1. tetragonal AuRuZn₂ (space group No. 123), neutral antisite gold on the ruthenium sublattice (Au_Ru), 32-atom cell, from the pure elements: r²SCAN+SOC (remark: doubtful: it includes the strain energy of another functional's geometry) formation energy -0.17 eV
2. tetragonal CaLa₂Zn₃ (space group No. 123), neutral antisite zinc on the lanthanum sublattice (Zn_La), 24-atom cell, from the pure elements: hybrid DFT (HSE06) (remark: doubtful: it includes the strain energy of another functional's geometry) formation energy 0.85 eV
3. orthorhombic CrCuInS₄ (space group No. 74), neutral chromium self-interstitial (Crᵢ), 28-atom cell, from the pure elements: MACE-MPA-0 (machine-learned potential) formation energy -0.91 eV
4. HfTiPt2Se8 (space group P2/m), neutral Se vacancy (site 2 of 4), 24-atom cell, from the pure elements: r²SCAN+D3(BJ) formation energy 2.20 eV
5. Hf₂Se₆Sn, neutral antisite selenium on the tin sublattice (Se_Sn) in a sheet, 36-atom cell, from the pure elements: DFT (r2SCAN) formation energy 1.76 eV
6. orthorhombic In₂N₃Sc (space group No. 71), neutral antisite scandium on the indium sublattice (Sc_In), 30-atom cell, from the pure elements: vdW-DF-C09 (remark: doubtful: it includes the strain energy of another functional's geometry) formation energy -4.80 eV
7. trigonal ordered Hf₀.₇₅Ti₀.₂₅Se₂ (space group No. 164), neutral vacancy on the selenium sublattice (V_Se) (site 3 of 4), 36-atom cell, from the pure elements: BEEF-vdW (remark: doubtful: it includes the strain energy of another functional's geometry) formation energy 1.66 eV
8. rhombohedral InSe₂Y (space group No. 166), neutral interstitial hydrogen atom (Hᵢ), 28-atom cell, from the pure elements: DFT (r2SCAN) formation energy 1.47 eV
9. ordered GaTe₀.₅S₀.₅, neutral vacancy on the gallium sublattice (V_Ga) (next to 1 Ga and 3 S) in a sheet, 48-atom cell, from the pure elements: DFT (LDA) (remark: doubtful: it includes the strain energy of another functional's geometry) formation energy 2.74 eV
10. rhombohedral Ti₂V₂W₃ (space group No. 166), neutral antisite vanadium on the tungsten sublattice (8-fold site), 28-atom cell, from the pure elements: PET-OMat-S (machine-learned potential) formation energy 0.25 eV
11. tetragonal C₄TaTi₄ (space group No. 87), neutral interstitial hydrogen atom (Hᵢ), 36-atom cell, from the pure elements: hybrid DFT (HSE06) (remark: doubtful: it includes the strain energy of another functional's geometry) formation energy -0.56 eV
12. monoclinic As₂PtRb₂ (space group No. 15), neutral platinum self-interstitial (Ptᵢ), 30-atom cell, from the pure elements: r²SCAN+D3(BJ) (remark: doubtful: it includes the strain energy of another functional's geometry) formation energy 0.85 eV
13. rhombohedral ordered Sn₀.₀₆₂₅Ge₀.₅₆₂₅Si₀.₃₇₅ (space group No. 160), neutral vacancy on the silicon sublattice (V_Si) (site 4 of 6), 48-atom cell, from the pure elements: DFT-PBEsol (remark: doubtful: a label or description may not fit the structure that was computed) formation energy 0.93 eV
14. tetragonal InIrY₂ (space group No. 123), neutral antisite yttrium on the iridium sublattice (Y_Ir), 32-atom cell, from the pure elements: PET-OMAD-S (machine-learned potential) formation energy 2.31 eV
15. monoclinic BaCs₂Sn₂Te₄ (space group No. 12), neutral vacancy on the tin sublattice (V_Sn), 27-atom cell, from the pure elements: hybrid DFT (HSE06) (remark: doubtful: it includes the strain energy of another functional's geometry) formation energy 1.88 eV
16. Ti6Rh7Al16 (space group Fm-3m), neutral Ti vacancy, 29-atom cell, from the pure elements: hybrid DFT (HSE06) (remark: doubtful: it includes the strain energy of another functional's geometry) formation energy 3.02 eV
17. monoclinic ordered PbS₀.₂₅Se₀.₅Te₀.₂₅ (space group No. 10), neutral antisite lead on the tellurium sublattice (Pb_Te), 32-atom cell, from the pure elements: SevenNet-0 (machine-learned potential) formation energy 1.43 eV
18. Ba2LaCo2TaO8 (space group P4/mmm), neutral Ba vacancy, 28-atom cell, from the pure elements: DFT (r2SCAN) formation energy 5.84 eV
19. hexagonal BiPTi₂ (space group No. 194), neutral antisite phosphorus on the bismuth sublattice (P_Bi), 32-atom cell, from the pure elements: SevenNet-0 (machine-learned potential) formation energy -1.42 eV
20. trigonal ordered Cd₀.₈₇₅Hg₀.₁₂₅S₀.₇₅Te₀.₂₅ (space group No. 156), neutral cadmium self-interstitial (Cdᵢ), 48-atom cell, from the pure elements: TM (remark: doubtful: it includes the strain energy of another functional's geometry) formation energy 1.45 eV
21. monoclinic AgO₈P₂Rh (space group No. 12), neutral vacancy on the phosphorus sublattice (V_P), 36-atom cell, from the pure elements: DFT-PBEsol formation energy 8.86 eV
22. trigonal Cd₅Se₃Te₃Zn (space group No. 156), neutral vacancy on the selenium sublattice (V_Se) (site 2 of 3), 36-atom cell, from the pure elements: DFT (LDA) (remark: doubtful: it includes the strain energy of another functional's geometry) formation energy 3.67 eV
23. tetragonal Pd₁₂TaY₃ (space group No. 123), neutral vacancy on the palladium sublattice (V_Pd) (site 1 of 5), 32-atom cell, from the pure elements: DFT (r2SCAN) formation energy 1.75 eV
24. tetragonal Ag₂CuSnTe₄ (space group No. 121), neutral antisite tin on the copper sublattice (Sn_Cu), 32-atom cell, from the pure elements: hybrid DFT (HSE06) (remark: doubtful: it includes the strain energy of another functional's geometry) formation energy -0.29 eV
25. monoclinic In₂N₄ScY (space group No. 12), neutral antisite scandium on the indium sublattice (Sc_In) (site 2 of 2), 32-atom cell, from the pure elements: DFT (LDA) (remark: doubtful: it includes the strain energy of another functional's geometry) formation energy -4.30 eV
26. trigonal Al₆Ga₂N₇P (space group No. 156), neutral antisite aluminum on the gallium sublattice (Al_Ga) (next to 4 N), 48-atom cell, from the pure elements: SG4 (remark: doubtful: it includes the strain energy of another functional's geometry) formation energy -1.63 eV
27. Au8Ag3In2 (space group Cmmm), neutral Au-on-Ag antisite (12-fold site), 26-atom cell, from the pure elements: r²SCAN+D4+SOC (remark: doubtful: it includes the strain energy of another functional's geometry) formation energy 0.07 eV
28. monoclinic K₃Nb₂O₉Ta (space group No. 6), neutral vacancy on the oxygen sublattice (V_O) (site 7 of 9), 30-atom cell, from the pure elements: MACE-MPA-0 (machine-learned potential) formation energy 4.71 eV
29. tetragonal CuO₆Ru₂ (space group No. 136), neutral vacancy on the copper sublattice (V_Cu), 36-atom cell, from the pure elements: r²SCAN+D3(BJ) formation energy 2.44 eV
30. rhombohedral Al₃Hf₂Ni (space group No. 166), neutral vacancy on the hafnium sublattice (V_Hf), 24-atom cell, from the pure elements: DFT (r2SCAN) formation energy 2.72 eV
31. cubic MoV₃ (space group No. 225), neutral vacancy on the vanadium sublattice (v_V) (next to 4 Mo and 4 V), 32-atom cell, V-rich: DFT (r2SCAN) formation energy 2.87 eV
32. orthorhombic ordered Mg₀.₂₅Cd₀.₇₅O (space group No. 65), neutral vacancy on the cadmium sublattice (V_Cd) (site 1 of 2), 32-atom cell, from the pure elements: SCAN (remark: doubtful: it includes the strain energy of another functional's geometry) formation energy 3.45 eV